DFT results

We ran HSE06 on r²SCAN geometries on an In atom (with a share of the trapped electrons; neighbours O at 2.10, 2.13, 2.35 and 2.41 Å; nearest metal In at 2.89 Å; 2.85 Å from the defect) at interstitial H (charge -1; as a hydroxyl; nearest metals Zn at 2.3 Å, In at 2.5 Å, Ga at 2.6 Å, In at 2.8 Å and In at 3.4 Å) in amorphous multicomponent oxide with In, Ga and Zn cations in a mole ratio of 3:2:1 (remark: such values missed their lab check, which had only other elements; a learned potential made the glass; it may ionize in a larger cell; metals trap two of the electrons, and in HSE06 such forms are almost never as stable as charge +1) and found that its quadrupole coupling C_Q of ¹¹⁵In is -333 MHz and its field-gradient asymmetry η is 0.61.

When an In atom (bonded to 4 O and 1 H; to 5 O without the defect; 1.82 Å from the defect) at an O vacancy holding two H (charge 0; as two H on metals; the missing O was bonded to 2 In, 1 Ga and 1 Zn; nearest metals In at 2.1 Å, Zn at 2.2 Å, Ga at 2.3 Å, In at 2.6 Å and Zn at 3.0 Å) in InGaZnO$_4$ in the amorphous phase is calculated with HSE06 on r²SCAN geometries (remark: such values missed their lab check, which had only other elements; a learned potential made the glass), the quadrupole coupling C_Q of ¹¹⁵In is -181 MHz.

When an In atom (bonded to 5 O; 3.73 Å from the defect) at interstitial H (charge -1; as a hydroxyl; nearest metals In at 2.6 Å, Ga at 2.7 Å, In at 2.7 Å, In at 3.1 Å and Zn at 3.2 Å) in amorphous multicomponent oxide with In, Ga and Zn cations in a mole ratio of 10:1:1 is calculated with LAK on r²SCAN geometries (remark: such values missed their lab check, which had only other elements; a learned potential made the glass; metals trap two of the electrons, and in HSE06 such forms are almost never as stable as charge +1; includes a lasting rearrangement of the glass), the quadrupole coupling C_Q of ¹¹⁵In is -152 MHz.

We ran DFT-r2SCAN on an In atom (bonded to 6 O; 3.71 Å from the defect) at an O vacancy holding one H (charge +1; as H on metal; the missing O was bonded to 2 In and 1 Ga; nearest metals Ga at 1.7 Å, In at 2.2 Å, In at 2.3 Å, Zn at 2.7 Å and Zn at 3.5 Å) in amorphous multicomponent oxide with In, Ga and Zn cations in a mole ratio of 4:2:3 (remark: such values missed their lab check, which had only other elements; a learned potential made the glass) and found that its quadrupole coupling C_Q of ¹¹⁵In is -159 MHz and its field-gradient asymmetry η is 0.32.

We ran LAK on r²SCAN geometries on an In atom (bonded to 5 O and 1 H; to 5 O without the defect; 1.92 Å from the defect) at interstitial H (charge -1; as H on metal; nearest metals In at 1.8 Å, In at 1.9 Å, Ga at 2.8 Å, Ga at 3.2 Å and In at 3.5 Å) in amorphous In-Ga oxide (In:Ga = 3:1) (remark: such values missed their lab check, which had only other elements; a learned potential made the glass; usually not the lowest form at this charge) and found that its quadrupole coupling C_Q of ¹¹⁵In is 302 MHz.

When an In atom (bonded to 6 O at 2.10 to 2.26 Å) in amorphous multicomponent oxide with In, Ga and Zn cations in a mole ratio of 4:1:1 (defect-free, quenched sample 2) is calculated with HSE06 on r²SCAN geometries (remark: such values missed their lab check, which had only other elements; a learned potential made the glass), the quadrupole coupling C_Q of ¹¹⁵In is 144 MHz.

When an In atom (bonded to 5 O; to 6 O without the defect; 2.44 Å from the defect) at an O vacancy (charge 0; the missing O was bonded to 3 In and 1 Ga; nearest metals Ga at 1.6 Å, In at 1.9 Å, In at 2.4 Å, In at 2.4 Å and Ga at 3.5 Å) in amorphous In-Ga-Zn oxide (In:Ga:Zn = 2:1:2) is calculated with DFT-r2SCAN (remark: such values missed their lab check, which had only other elements; a learned potential made the glass), the quadrupole coupling C_Q of ¹¹⁵In is 114 MHz and the field-gradient asymmetry η is 0.64.

We ran DFT-r2SCAN on an In atom (bonded to 6 O; 3.89 Å from the defect) at an O vacancy holding one H (charge +1; as H on metal; the missing O was bonded to 2 In, 1 Ga and 1 Zn; nearest metals In at 2.0 Å, In at 2.2 Å, Zn at 2.5 Å, Ga at 2.8 Å and Zn at 3.6 Å) in amorphous multicomponent oxide with In, Ga and Zn cations in a mole ratio of 5:1:3 (remark: such values missed their lab check, which had only other elements; a learned potential made the glass; the structure isn't a minimum in HSE06) and found that its quadrupole coupling C_Q of ¹¹⁵In is 100 MHz and its field-gradient asymmetry η is 0.86.

When an In atom (bonded to 5 O; 3.61 Å from the defect) at an O vacancy (charge 0; the missing O was bonded to 4 In; nearest metals In at 1.7 Å, In at 1.9 Å, In at 2.4 Å, In at 2.7 Å and In at 3.6 Å) in amorphous multicomponent oxide with In, Ga and Zn cations in a mole ratio of 2:1:1 is calculated with DFT-r2SCAN (remark: such values missed their lab check, which had only other elements; a learned potential made the glass), the quadrupole coupling C_Q of ¹¹⁵In is 163 MHz and the field-gradient asymmetry η is 0.36.

When an In atom (bonded to 5 O at 2.07 to 2.30 Å) in amorphous In-Ga mixed oxide with a molar In-to-Ga ratio of 1:1 (defect-free, quenched sample 1) is calculated with LAK on r²SCAN geometries (remark: such values missed their lab check, which had only other elements; a learned potential made the glass), the quadrupole coupling C_Q of ¹¹⁵In is -203 MHz.

When an In atom (bonded to 5 O; 2.65 Å from the defect) at an O vacancy holding two H (charge +2; as one H on metal and a hydroxyl; the missing O was bonded to 2 In, 1 Ga and 1 Zn; nearest metals Ga at 1.7 Å, In at 2.2 Å, Zn at 2.6 Å, In at 2.7 Å and Ga at 3.7 Å) in amorphous In-Ga-Zn oxide (In:Ga:Zn = 1:3:2) is calculated with DFT-r2SCAN (remark: such values missed their lab check, which had only other elements; a learned potential made the glass), the quadrupole coupling C_Q of ¹¹⁵In is -425 MHz and the field-gradient asymmetry η is 0.61.

When an In atom (with a share of the trapped electrons; neighbours O at 2.05, 2.08, 2.27, 2.33 and 2.59 Å; nearest metal In at 2.82 Å; 3.59 Å from the defect) at interstitial H (charge -1; as a hydroxyl; nearest metals Zn at 2.2 Å, In at 2.5 Å, In at 2.7 Å, Ga at 3.3 Å and Ga at 3.3 Å) in amorphous multicomponent oxide with In, Ga and Zn cations in a mole ratio of 3:1:2 is calculated with DFT-r2SCAN (remark: such values missed their lab check, which had only other elements; a learned potential made the glass; the structure isn't a minimum in HSE06; it may ionize in a larger cell; metals trap two of the electrons, and in HSE06 such forms are almost never as stable as charge +1; includes a lasting rearrangement of the glass), the quadrupole coupling C_Q of ¹¹⁵In is 240 MHz and the field-gradient asymmetry η is 0.75.

We ran LAK on r²SCAN geometries on an In atom (neighbours O at 2.03, 2.07, 2.09 and 2.10 Å; nearest metal Zn at 3.23 Å; 2.64 Å from the defect) at interstitial H (charge +1; as a hydroxyl; nearest metals Zn at 2.5 Å, Zn at 2.6 Å, In at 2.6 Å, In at 2.6 Å and In at 2.8 Å) in amorphous In-Ga-Zn oxide (In:Ga:Zn = 5:1:6) (remark: such values missed their lab check, which had only other elements; a learned potential made the glass) and found that its quadrupole coupling C_Q of ¹¹⁵In is -143 MHz and its field-gradient asymmetry η is 0.64.

We ran HSE06 on r²SCAN geometries on an In atom (neighbours O at 2.15, 2.18, 2.18, 2.18 and 2.31 Å; H at 1.89 Å; nearest metal Ga at 3.02 Å; 1.89 Å from the defect) at interstitial H (charge -1; as H on metal; nearest metals In at 1.9 Å, In at 1.9 Å, Zn at 3.0 Å, Ga at 3.3 Å and In at 3.4 Å) in amorphous multicomponent oxide with In, Ga and Zn cations in a mole ratio of 2:2:1 (remark: such values missed their lab check, which had only other elements; a learned potential made the glass; usually not the lowest form at this charge) and found that its quadrupole coupling C_Q of ¹¹⁵In is 107 MHz and its field-gradient asymmetry η is 0.29.

We ran DFT-r2SCAN on an In atom (bonded to 6 O; 3.61 Å from the defect) at interstitial H (charge +1; as a hydroxyl; nearest metals In at 2.4 Å, In at 2.6 Å, In at 2.7 Å, In at 2.7 Å and Ga at 2.9 Å) in amorphous In-Ga mixed oxide with a molar In-to-Ga ratio of 2:1 (remark: such values missed their lab check, which had only other elements; a learned potential made the glass) and found that its quadrupole coupling C_Q of ¹¹⁵In is -164 MHz and its field-gradient asymmetry η is 0.26.

When an In atom (bonded to 5 O and 1 H; to 6 O without the defect; 2.29 Å from the defect) at an O vacancy holding two H (charge 0; as two H on metals; the missing O was bonded to 4 In; nearest metals In at 2.0 Å, In at 2.2 Å, In at 2.3 Å, In at 2.6 Å and In at 3.7 Å) in In$_2$O$_3$ in the amorphous phase is calculated with DFT-r2SCAN (remark: such values missed their lab check, which had only other elements; a learned potential made the glass), the quadrupole coupling C_Q of ¹¹⁵In is 265 MHz and the field-gradient asymmetry η is 0.37.